Simulation summary

delafossite AgGaO2 (#166), Hf replacing Ga (Hf_Ga), 1-in-7 replacement by rSCAN (remark: doubtful: it includes the strain energy of another functional's geometry) -> substitution energy E_sub -3.5 eV
Ta4Al2CN (11-20) surface (#164), 7.5 Å thin film by DFT-r2SCAN -> surface energy σ 2.7 J/m2
ZrTi2VN4 (F222), neutral Ti vacancy (site 2 of 2), 32-atom cell by r2SCAN+rVV10 -> electronic DOS in a window of about ±0.4 eV centered on the Fermi energy 0.320 states/eV per atom, spin polarization near the Fermi level 4.65 %, cell spin magnetic moment 0.763 μB, maximum atom-resolved spin moment 1.724 μB
L12 TiCo3 (#221), Pb replacing Ti (Pb_Ti), 1-in-8 replacement by PBEsol+DMFT -> highest long-lived on-site d-electron moment in the paramagnetic (PM) phase 0.414 μB, largest instantaneous d-electron local moment 1.617 μB
strontium indium oxide Sr9In3O2 (#164) by DFT-PBEsol -> electronic DOS in a window of about ±0.4 eV centered on the Fermi energy 0.817 states/eV per atom
intermetallic Zr3Ru4Ga (#166), Sn replacing Ga (Sn_Ga), 1-in-4 replacement by r2SCAN-L (remark: doubtful: it includes the strain energy of another functional's geometry) -> substitution energy E_sub 0.0 eV
indium bismuth selenide In2BiSe4 (#74) by DFT-r2SCAN -> volume 30 Å^3/atom
PdCu2Se4 (Imma), neutral Pd vacancy, 28-atom cell, from the pure elements by DFT-r2SCAN -> defect formation energy 2.4 eV
Pd2GeO6, neutral O monovacancy (V_O) (next to 1 Ge and 2 Pd) in a sheet, simulation box of 27 atoms by DFT-r2SCAN (remark: doubtful) -> E_vac − E_CBM 6.6 eV
Sb6Se2Te7 (#8) by DFT-r2SCAN -> calculated largest energy gap near the Fermi level 0.279 eV, calculated HOMO-LUMO gap 0.279 eV
ordered Ba0.5Sr0.5PdZn (#164), neutral Sr on the Ba site (Sr_Ba), relative to the pure elements, supercell of 24 atoms by DFT-HSE06 (remark: doubtful: it includes the strain energy of another functional's geometry) -> defect formation energy -0.1 eV
intermetallic Zr3Nb3Pt2 (#155) by SCAN (remark: doubtful: it includes the strain energy of another functional's geometry) -> formation energy -0.7 eV/atom
MoGeSi (Fmm2) by N12 -> electronic DOS in a window of about ±0.4 eV centered on the Fermi energy 0.179 states/eV per atom
Al2B4N5P (#146), 2D slab, N = 2 layers by rev-vdW-DF2 (remark: doubtful) -> E_vac − E_CBM 4.4 eV
TiGeO4 (#47), Hf replacing Ti (Hf_Ti) (site 1 of 2), 1-in-8 replacement by r2SCAN+rVV10+SOC -> substitution energy E_sub -0.6 eV
potassium scandium bismuth telluride K2ScBiTe4 (#10), P replacing Te (P_Te) (next to 2 Bi, 3 K and 1 Sc), 1-in-16 replacement by DFT-r2SCAN -> lattice parameter a 7.731 Å, lattice parameter b 4.370 Å, cell length c 8.532 Å, average distance from the dopant site to its 6 nearest neighbors 3.084 Å, volumetric strain based on volume per atom -1.532 %